Calculated properties

At the PBE+D3(BJ) level, a sheet of VPtSe2Te2 (space group Cm) (2 layers) shows a net moment of 0.14 μB/atom.